Computed values

LAK on r2SCAN geometries predicts that an O atom (bonded to 1 In and 2 Ga; 3.43 Å from the defect) at an O vacancy holding one H (charge +1; as H on metal; the missing O was bonded to 1 In and 2 Ga; nearest metals Ga at 1.9 Å, Ga at 2.1 Å, In at 2.3 Å, Zn at 2.8 Å and Zn at 3.1 Å) in amorphous-phase InGaZnO$_{4}$ (remark: such values missed their lab check; a learned potential made the glass; includes a lasting rearrangement of the glass) has a quadrupole coupling C_Q of ¹⁷O of 5.14 MHz.